TaW3S2Se6 [Pmm2], neutral W-on-S antisite, 24-atom cell, from the pure elements by r²SCAN (remark: doubtful: it includes the strain energy of another functional's geometry) → E_f 4.92 eV
Ba2CuF6 [Cmce, orthorhombic], neutral Vac_F center (3-fold site), relative to the pure elements, supercell of 36 atoms by BLYP (remark: doubtful: it includes the strain energy of another functional's geometry) → E_f 3.12 eV
Ga6Al2P3As5 [Pm, monoclinic], neutral Al_P center (site 1 of 3), relative to the pure elements, supercell of 32 atoms by r²SCAN (remark: doubtful) → E_f 2.85 eV
Ti2PtAl3 [P63/mmc, hexagonal], neutral Al_Pt center, relative to the pure elements, supercell of 36 atoms by GGA-PBEsol → E_f 1.96 eV
Pb2SeTe [P4/nmm, tetragonal], neutral Vac_Te center, relative to the pure elements, supercell of 32 atoms by GGA-PBEsol → E_f 1.87 eV
Sr2TiAlO6 [Fm-3m, cubic], neutral Vac_Ti center, relative to the pure elements, supercell of 40 atoms by r²SCAN → E_f 17.80 eV
HfSnS3Te [Cm, monoclinic], neutral S_Te center (next to 3 Hf), relative to the pure elements, supercell of 24 atoms by rVV10 → E_f -1.28 eV
Zr5NbC6 [C2/m, monoclinic], neutral B_i center, relative to the pure elements, supercell of 36 atoms by PET-OMat-S (machine-learned potential) → E_f 2.08 eV